| compound | symmetry | method | energy relative to the R-3m structure [meV/atom] |
|---|---|---|---|
| HfZrO4 | I41/a | GGA-PBEsol | -21.45 |
| Mg3ZnO4 | Cmmm | PET-OMat-S+D3(BJ) (machine-learned potential) | -1.94 |